Calculated properties

formula	system	method	remark	C_Q (e²qQ/h) of ¹¹⁵In [MHz]
amorphous InGaZnO4 quenched at 3 K/ps	In atom (bonded to 5 O; 3.27 Å from the defect) at interstitial H (charge -1; as H on metal; nearest metals Zn at 1.8 Å, In at 2.0 Å, In at 2.4 Å, Ga at 2.7 Å and Ga at 2.7 Å)	LAK on r2SCAN geometries	such values missed their lab check, which had only other elements; a learned potential made the glass; usually not the lowest form at this charge	-210